DFT results

At the r²SCAN level, the (101) facet of Fe3Co4Ga [No. 123] (half a layer of Fe termination above 2 Co) shows a direction-averaged surface stress (tensile positive) of 1.3 N/m.

At the r²SCAN level, the (10-11) facet of HfNbC2 [No. 166] (half a layer of Nb termination above C) shows a direction-averaged surface stress (tensile positive) of 0.2 N/m.

According to r²SCAN, the (10-11) facet of Ir2Al5 [No. 194] (half a layer of Al termination above Al and 2 Ir) has a direction-averaged surface stress (tensile positive) of 1.8 N/m.

According to r²SCAN, the (0001) facet of Nb4VS8 [No. 194] (half a layer of V termination above 4 S) has a direction-averaged surface stress (tensile positive) of -0.3 N/m.